{"formula": "Ta", "sg": "Im-3m", "case": "Zn randomly substituted for Ta, 6.0 defects per 100 lattice sites", "xc": "PBEsol", "typical distance from Zn to the nearest Zn [Å]": 3.64, "typical distance from Zn to the nearest Ta [Å]": 2.80, "typical distance from Ta to the nearest Ta [Å]": 2.80}